formula & space group & method & bulk modulus B$_{0}$ [GPa] \\
\hline
cubic Ga$_{3}$Ir$_{4}$Mn & Im-3m, #229 & r²SCAN & 242 \\
Mg2Ag7Ga3 & P-3m1 & r²SCAN & 87 \\
cubic Co$_{2}$Mg$_{3}$ & P4$_{1}$32, #213 & r²SCAN & 74 \\
monoclinic Ba$_{20}$OTe$_{19}$ & Cc, #9 & r²SCAN+rVV10 & 30 \\
tetragonal AuCs$_{2}$In$_{4}$Tl$_{2}$ & I4/mmm, #139 & GGA-PBEsol & 17 \\
orthorhombic GaGeTc & Cmcm, #63 & GGA-PBEsol & 187 \\
orthorhombic B$_{2}$Ni$_{3}$Pd & Fmm2, #42 & r²SCAN & 253 \\
hexagonal Be$_{3}$HgTe$_{4}$ & P6$_{3}$mc, #186 & r²SCAN+rVV10 & 55 \\